Simulation summary

## a-In-Mg-O (In:Mg = 5:1) containing an H_i defect, EF − E_CBM = 0, Δμ = 0 with respect to ½H2
r2SCAN results
remark: a learned potential made the glass; the activation energy is too high, to judge by measurements on In-Ga-Zn oxides
sample-to-sample standard deviation of the sum of the lowest formation energy and the long-range migration barrier, charge state +1: 0.11 eV